Computed values

niobium gallium carbide MAX phase, Al_{Ga}, 1 out of 8 by TM (remark: doubtful: it includes the strain energy of another functional's geometry) -> substitution energy E_sub 0.22 eV
CaMgLaAg (space group No. 99), In_{Mg}, 1 out of 8 by PET-MAD-S 1.6 (machine-learned potential) -> substitution energy E_sub -1.12 eV